Compound & Case & Method & Remark & Result \\
\hline
(101) surface of α-cristobalite SiO$_{2}$ with a single-silanol density of 4.9 nm⁻² & C atom (in a molecule with no bond to the surface; bonded to 3 H and N; one of 4 alike) of intact adsorbed Mo(NtBu)2(NMe2)2, coverage = 0.61/nm2 & PBEsol ΔSCF on r2SCAN+rVV10 geometries & not checked against measurements & shift in C 1s binding energy relative to C bonded to 3 H and N in the gas-phase Mo(NtBu)2(NMe2)2 molecule 0.44 eV \\
hydroxylated ($\bar{1}$11) face of monoclinic-phase HfO$_{2}$ bearing 2.3 terminal and 2.3 bridging OH groups per square nanometer & C atom (in C4H10Ga; bonded to 3 H and C; 1.4 Å above the adsorbate-free surface's top heavy atom) of the adsorbed product of the step O-H* + GaEt3 → O-GaEt2* + C2H6, coverage = 0.76/nm2 & HSE06 ΔSCF on r2SCAN+rVV10 geometries & not checked against measurements; the product may have lower forms & C 1s BE shift from TEGa vapor (reference atom: C bonded to 3 H and C) -0.54 eV \\
hydroxylated α-Al2O3(0001), with 15.3 bridging OH per nm² & C atom (in C6H16HfN2; bonded to 3 H and N; one of 2 alike) of the adsorbed product of the step O-H* + O-Hf(NEtMe)3* → (O)2Hf(NEtMe)2* + HNEtMe (earlier: Hf(NEtMe)4 binds at O-H and loses NEtMe as HNEtMe), coverage 0.73 per nm² & r2SCAN ΔSCF on r2SCAN+rVV10 geometries & not checked against measurements; the product may have lower forms & core-level shift of C 1s, referenced to C bonded to 3 H and N in isolated Hf(NEtMe)4, mean of 4 such atoms -1.14 eV; initial-state contribution to the C 1s core-level binding-energy shift relative to C bonded to 3 H and N in gaseous Hf(NEtMe)4, averaged over 4 such atoms -0.49 eV; C 1s core-level shift, final-state (screening) term, referenced to the average over 4 C bound to 3 H and N in gaseous TEMAH -0.65 eV \\